DFT results

gas-phase reaction TaCl5(py) → TaCl5 + pyridine, py: pyridine
functional: CCSD(T)//PBE0-D3(BJ)
remark: not checked against measurements
BDE at 298 K: 125.4 kJ/mol

hydroxylated monoclinic HfO2(-111) with terminal and bridging OH densities of 2.3 and 2.3 nm⁻² respectively, band of the bend of OH bonded to two Hf and Mo (the lower in wavenumber of 2 such; one mode per cell) at the reacting site after the step Mo(CO)6 → Mo(CO)5* + CO, in-plane cell area of 1.3 nm²
functional: rev-vdW-DF2
remark: such values missed their lab check in r2SCAN+rVV10; the product may have lower forms
wave number (harmonic): 1113 cm-1

vacancy-compensated Mg-doped wurtzite Al0.75Sc0.25N (Mg on 12.5% of cation sites, vacancies on 4.17% of N sites), single-domain, fully relaxed Al30Sc12Mg6N46 supercell, one special quasi-random structure
functional: r2SCAN meta-GGA
remark: not checked against measurements
second-order elastic constant C11: 269 GPa
second-order elastic constant C12: 131 GPa
second-order elastic constant C13: 112 GPa
second-order elastic constant C33: 186 GPa
second-order elastic constant C44: 89 GPa

Ga/F co-substituted polar orthorhombic ZrO2, Ga at 6.25% of the cation sublattice and F at 3.12% of the anion sublattice, at zero stress, single quasirandom Zr30Ga2O62F2 supercell without domain walls, tensor axes: 1 long axis, 3 along P (P = 0 in fluorite)
functional: HSE06 hybrid DFT
remark: not checked against measurements
second-order elastic constant C11: 295 GPa
second-order elastic constant C22: 384 GPa
second-order elastic constant C33: 394 GPa
second-order elastic constant C23: 129 GPa
second-order elastic constant C13: 87 GPa
second-order elastic constant C12: 108 GPa

O⁺ fragment ion production via e⁻ + Ta(O)H → TaH + O⁺ + 2e⁻ in the gas phase
functional: PBE0-D3(BJ)//ωB97X-D3(BJ)
remark: not checked against measurements; includes a large, rough spin-orbit shift; a ground state's spin is unsure
thermochemical onset at 0 K: 21.94 eV

SiBCN (amorphous, 8 at% H, model formula Si28B24N54C8H10), reaction Si-N + H2 → Si-H + H-N of one molecule with one Si-N bond, single 1.97 Å bond chosen for low E_TS, 4 N around the attacked Si, 1 B and 3 Si around the leaving N, whose other bonds make 82°, 106° and 126° with this one
functional: r2SCAN+rVV10
remark: barely checked against measurements; the glass is a bond-switching model; this glass's gap and easiest reactions may be those of defects; probably about 0.2 eV too low, to judge by coupled cluster on molecules
transition-state energy relative to the gas-phase molecule and pristine glass: 0.81 eV
E_a (from the molecule's lowest state next to the bond): 0.93 eV

clean NiAl(110), C atom (bonded to 3 H and C) of intact adsorbed HNEtMe, adsorbate coverage of 1.08 per nm²
functional: RPBE ΔSCF on r2SCAN+rVV10 geometries
remark: its lab check passed, but had no case like this; the hole is probably overscreened in this small cell; a charge-transfer final state, so the main line may lie higher
C 1s binding energy (referenced to the Fermi level, calibrated to one measured line): 285.98 eV

amorphous Al2O3 with 7.2 OH groups/nm², S atom (bonded to O of the surface; accepting 2 H bonds from O) of adsorbed atomic S, adsorbate coverage of 0.90 per nm²
functional: r2SCAN ΔSCF on r2SCAN+rVV10 geometries
remark: not checked against measurements; one small patch, and a learned potential made the glass; the surface is metastable, as it has a lower form; at best metastable, as a reacted form is lower; less sure, as electrons probably drifted into a level that the hole pulls down
shift in S 2p3/2 core ionisation energy relative to sulfur attached to 2 H in H2S gas: -2.72 eV
final-state effect on the S 2p3/2 core-electron binding energy shift from S bonded to 2 H in gaseous H2S: -1.97 eV

a regular Zn-O bond near the interface of amorphous Al2O3 on amorphous InGa3Zn2O8, 0.5 Å into the amorphous InGa3Zn2O8 from interface 2, total charge 0, reaction: Zn-O + H2 → Zn-H + H-O
functional: HISS
remark: one path at one site in one model; the H2 is bound to the site; not checked against measurements
saddle-point energy relative to the neutral site and H2 at infinite separation: 1.20 eV
final-state energy, E_FS, with the bare neutral site and H2 in the gas phase as the energy zero: 0.92 eV

bare Ru(0001), adsorbed product of the step Pt(MeCp)Me3 → C9H15Pt* + H* (Pt(MeCp)Me3 dissociates at a C-H bond of the ring's methyl), coverage 0.99 per nm²
functional: r2SCAN on r2SCAN+rVV10 geometries
remark: the product may have lower forms
Φ (with adsorbate): 3.50 eV

clean Si(001)-2×1, band of the bend of SiH bonded to two Cl and Ge (the higher in wavenumber of 2 such; one mode per cell) at the reacting site after the step SiH2Cl2(g) → SiHCl2* + H* (at the two atoms of one dimer (bare Si and bare Ge)), 2.4 nm² cell
functional: rev-vdW-DF2
remark: not checked against measurements; the product may have lower forms
surface-normal component of the infrared intensity per cell: 0.7 km/mol

cubic NW (Pm-3m, no. 221), interstitial gold (Au_i)
functional: r2SCAN meta-GGA
remark: not checked against measurements
solution energy of Au relative to bulk Au: 5.36 eV

zinc-blende ZnSe (F-43m), Sb on Zn's site, in the growth that favours it most, with chemical potentials relative to the elements of 0 eV for Sb and -1.23 eV for Zn
functional: r2SCAN with HSE06 band edges
remark: the defect may not keep this charge in a larger cell; not checked against measurements
formation energy (charge -2, Fermi level at VBM): 7.36 eV

F in fcc Rh (at the Σ3 (112)[1-10] STGB), substituted for Rh, areal solute concentration 5.65 atoms/nm²
functional: r2SCAN + Landauer transport
remark: this method missed its lab check on pure metals' clean boundaries; may not be converged
excess specific resistance relative to the clean boundary: 0.26 fΩ m²
areal resistance: 0.627 fΩ m²
mean electron reflectivity: 59.2 %
Landauer conductance per unit area: 0.9443 ×10¹⁵ S/m²

bare Co(0001), reaction [C6H5N]H* + MoO2Cl2 → [C6H5N]MoOCl2(OH)* at a full inhibitor layer of aniline (bound by aniline → C6H6N* + ½ H2; 2.0 per nm²), less one molecule per cell,, 1.47 nm² cell, gas at 10 Pa
functional: transition-state theory on rev-vdW-DF2//r2SCAN+rVV10
remark: not checked against measurements; a higher saddle may lie on the way; an upper limit; other bonds change too; with estimated vibrations
log10 of the net turnover frequency in s⁻¹ at 250 °C, neglecting competing reactions: 4.2
log10 of the net turnover frequency in s⁻¹ at 400 °C, neglecting competing reactions: 4.2
log10 of the net turnover frequency in s⁻¹ at 550 °C, neglecting competing reactions: 3.8

amorphous InGaZnO_x (In/Ga/Zn molar ratio 2/1/2), O atom (bonded to 1 In and 2 Ga at 1.81 to 2.08 Å), no defects, quench #3
functional: LAK on r2SCAN geometries
remark: such values missed their lab check; a learned potential made the glass
¹⁷O quadrupole coupling constant (C_Q): 4.91 MHz

reaction [Ca(H2PO4)(H2O)7]⁺(aq) ⇌ [Ca(HPO4)(H2O)7](aq) + H⁺(aq), ligand, in any protonation state: phosphate
functional: ωB97M-V/C-PCM//B3LYP-D4 with no outer waters and a literature proton hydration energy
remark: the same calculation in ωB97M-V/SMD missed its lab check
−log K_a at 25 °C: 6.6

zinc-blende CSi, barium incorporated on the carbon sublattice (BaC), defect charge +4, carrier-phonon scattering not included
functional: PBEsol (partly with r2SCAN force constants) + T-matrix and Boltzmann transport
remark: the same calculation in r2SCAN missed its lab check on dopants that give free carriers; the defect's scattering is probably a little low; rough, as it's largely extrapolated to long waves; from a small supercell, whose images affect the defect strongly
phonon heat conductivity for 1 × 10²¹ defects per cubic centimeter at 300 K: 32.9 W/(m K)

β-Si3N4(0001) with mixed OH/NH termination (6.0 and 6.0 groups per nm², respectively), reaction C3H9Si* + H2 → C3H10Si + H* at a full inhibitor layer of (dimethylamino)trimethylsilane (bound by SiMe3(NMe2) + H* → SiC3H9* + C2H7N; 2.0 per nm²), at a gas pressure of 10 Pa, in a 1.50 nm² simulation cell
functional: transition-state theory on r2SCAN+rVV10
remark: this method missed its lab check on layers' densities and losses; the slab has a lower form
log10 of the net turnover frequency in s⁻¹ at 150 °C, neglecting competing reactions: -28.7
log10 of the net turnover frequency in s⁻¹ at 250 °C, neglecting competing reactions: -22.7
log10 of the net turnover frequency in s⁻¹ at 350 °C, neglecting competing reactions: -18.6
log10 of the net turnover frequency in s⁻¹ at 450 °C, neglecting competing reactions: -15.6

SiH3OH adsorbed on the Si-terminated Mo3Si(110) surface
functional: r2SCAN+rVV10//rev-vdW-DF2
remark: the same calculation in rev-vdW-DF2 missed its lab check on binding energies
free energy of adsorption with harmonic vibrational contributions at 200 °C and 10 Pa: -0.40 eV
free energy of adsorption with harmonic vibrational contributions at 300 °C and 10 Pa: -0.13 eV
free energy of adsorption with harmonic vibrational contributions at 400 °C and 10 Pa: 0.13 eV

third intermediate in the aqueous cleavage of the Y-O bond of Y(OH)2(H2O)-OY(OH)2(H2O) (a cluster model of Y2O3) by H3PO4, 3 further explicit waters, etchant at 1 mol/L, a path on which the metal first binds the new group; at this point: with the bond whole and a new group other than water on the metal
functional: ωB97M-V/SMD//B3LYP-D4
Y-O Wiberg bond order (bond to the leaving group): 0.46
net atomic charge of the yttrium centre from intrinsic atomic orbitals: 1.45 e
leaving O atom charge (IAO): -0.82 e

trifluoroacetylacetone (enol) adsorbed on bare W(110), adsorbed without dissociation, 0.88/nm²
functional: r2SCAN+rVV10
remark: this method missed its lab check
energy of adsorption, negative when adsorption is favorable: -3.37 eV

cubic MgO (100) slab model (rock salt, Fm-3m, 5 cation layers, no substrate), clean surface
functional: HSE06 on r2SCAN+rVV10 geometries
remark: not checked against measurements; the k-mesh can miss a band edge
electron affinity E_vac − E_C (bulk E_C, avg. of both faces): -0.57 eV

CH3C adsorbed on Mo(111), in-plane cell area 1.2 nm²
functional: rev-vdW-DF2
remark: at best metastable in rev-vdW-DF2
work function Φ at 10.0 nm⁻²: 3.23 eV
Bader net charge per adsorbed species (mean) at 10.0/nm²: -0.83 e
work function Φ at 10.8 nm⁻²: 3.31 eV
Bader net charge per adsorbed species (mean) at 10.8/nm²: -0.80 e

CH3Cl/RhAl(110) with mixed Al/Rh termination
functional: detailed balance with unit sticking on rev-vdW-DF2
remark: this method missed its lab check on binding energies
base-10 logarithm of the desorption rate constant in s⁻¹ at 200 °C: 10.6
base-10 logarithm of the desorption rate constant in s⁻¹ at 300 °C: 11.3
base-10 logarithm of the desorption rate constant in s⁻¹ at 400 °C: 11.7

cubic Al3Sc (Pm-3m, no. 221), Pd dissolved, chemical-potential range limited by precipitation of the pure elements or by vacancies forming spontaneously, without other compounds as competing phases
functional: RPBE on r2SCAN geometries
remark: the same calculation in r2SCAN missed its lab check
activation energy for Al-vacancy-mediated diffusion at equilibrium under Al-rich conditions, referenced to the most stable site: 2.60 eV
equilibrium activation energy Q for diffusion via Al vacancies in the Sc-rich limit, measured from its lowest-energy site: 2.01 eV

gaseous ScBr, name: scandium monobromide
functional: ωB97M-V//ωB97X-D3(BJ)
remark: not checked against measurements
anion vertical electron detachment energy (VEDE): 1.29 eV

B–O bond cleavage in adsorbed BO, leaving B* and O*, on CoSi(100) with mixed Co/Si termination
functional: r2SCAN+rVV10//rev-vdW-DF2
remark: not checked against measurements; the slab's lower magnetic state isn't used
energy of reaction with all species adsorbed separately: 1.39 eV

gas-phase dissociative ionization e⁻ + NiCpF → NiCp⁺ + F + 2 e⁻
functional: r2SCAN-D4//ωB97X-D3(BJ)
remark: not checked against measurements
thermochemical onset at 0 K: 12.14 eV

In-Zn-O in the amorphous phase (In:Zn at. ratio 5:1), In atom (neighbours O at 2.09, 2.11, 2.12, 2.15 and 2.17 Å; nearest metal In at 3.13 Å; 4.98 Å from the defect) at an O vacancy (charge +1; the missing O was bonded to 1 In and 2 Zn; nearest metals Zn at 1.8 Å, In at 2.0 Å, Zn at 2.3 Å, In at 3.1 Å and In at 3.6 Å)
functional: LAK on r2SCAN geometries
remark: not checked against measurements; a learned potential made the glass; it may ionize in a larger cell; the isotropic part lacks core polarization; this form is never the stable one in HSE06
A_iso(¹¹⁵In): 63.7 MHz
smallest-magnitude eigenvalue of the In-115 hyperfine matrix: 60.9 MHz
A_mid(¹¹⁵In) (hyperfine principal value of intermediate magnitude): 61.3 MHz
¹¹⁵In hyperfine interaction along the principal axis of strongest coupling: 68.9 MHz

a-InGaZnO4 cooled at a rate of 3 × 10¹² K/s, In atom (bonded to 5 O; 3.98 Å from the defect) at an O vacancy (charge 0; the missing O was bonded to 2 In, 1 Ga and 1 Zn; nearest metals Zn at 1.5 Å, In at 1.9 Å, Ga at 2.1 Å, In at 3.0 Å and Ga at 3.6 Å)
functional: r2SCAN meta-GGA
remark: not checked against measurements; a learned potential made the glass; includes a lasting rearrangement of the glass; with the core hole its sign may differ
initial-state In 1s binding energy relative to the average for indium in the defect-free film: -0.24 eV
initial-state contribution to the In 1s binding energy shift, referenced to the same atom with no defect present: -0.01 eV

Al (Fm-3m), free-standing 0.69 nm thick (111) film, 3 atomic layers
functional: RPBE on rescaled r2SCAN geometries
remark: this method missed its lab check on elements' work functions
work function Φ: 3.82 eV